Calculated properties

Within AM05, YAl3N4 [Pm-3m] (remark: doubtful: it includes the strain energy of another functional's geometry) is found to have a mixing energy relative to YN and AlN in the Fm-3m structure of 453.6 meV per atom.